With DFT-r2SCAN, we obtain for Mo2WNb2 (space group R-3m) (remark: doubtful: it includes the strain energy of another functional's geometry) a formation enthalpy of -0.06 eV/atom. With r²SCAN+D3(BJ), we obtain for a freestanding sheet of Sb6Se2Te7 (space group C2/m) (1 monolayer) a formation enthalpy of -0.09 eV/atom.